{"formula": "hydroxylated monoclinic HfO2(-111) surface (2.3 terminal OH/nm², 2.3 bridging OH/nm²)", "case": "O atom (in GaHO; bonded to H and Ga, and to Hf of the surface) of the adsorbed product of the step O-H* + O-Ga(OH)2* → (O)2Ga(OH)* + H2O (earlier: GaMe3 binds at O-H and loses Me as CH4, then H2O replaces the grafted group's Me with OH, releasing CH4 (twice)), surface concentration Γ = 0.76 nm⁻²", "xc": "PBEsol ΔSCF on r²SCAN+rVV10 geometries", "remark": "its lab check passed, but had no case like this; the product may have lower forms", "O 1s binding energy (referenced to the vacuum level of the adsorbate-free surface, calibrated to one measured line) [eV]": 537.35, "O 1s binding energy shift relative to the substrate peak [eV]": 2.00}
{"formula": "(101)-oriented α-cristobalite SiO2 with a single-silanol surface concentration of 4.9 × 10¹⁴ cm⁻²", "case": "O atom (in C6H16O4V; bonded to C and V; accepting an H bond from O; one of 2 alike) of the adsorbed product of the step O-VO(OiPr)2* + H2O → O-V(OH)2(OiPr)2* (earlier: VO(OiPr)3 binds at O-H and loses OiPr as iPrOH), surface concentration Γ = 0.61 nm⁻²", "xc": "HSE06 ΔSCF on r²SCAN+rVV10 geometries", "remark": "its lab check passed, but had no case like this; the product may have lower forms", "O 1s binding energy (referenced to the vacuum level of the adsorbate-free surface, calibrated to one measured line) [eV]": 537.42, "O 1s binding energy shift relative to the substrate peak [eV]": -0.53}